First-principles data

Q: What does DFT (PBEsol) give for CdAl2S4 (space group I41/amd)?
A: The a-axis lattice constant is 7.252 Å and the c lattice constant is 10.25 Å.

Task: estimate the DFT (PBEsol) result for Si substituting for In in AuInTe2 (space group R3m) (25% Si).
Answer: a-axis lattice constant 4.546 Å, c lattice constant 21.43 Å, mean distance between the dopant and its 4 nearest neighbours 2.702 Å and relative change in volume per atom -1.964 %

Task: estimate the DFT (PBEsol) result for Co₂HfSi₂ (space group I4/mmm, tetragonal).
Answer: a-axis lattice constant 3.689 Å and c lattice constant 9.524 Å

Q: What does DFT-LDA give for the point defect Ag_Zn in zinc blende SZn (space group F4̄3m, cubic) (12.5% Ag)?
A: The a-axis lattice constant is 5.315 Å, the mean distance between the dopant and its 4 nearest neighbours is 2.388 Å and the relative change in volume per atom is 1.748 %.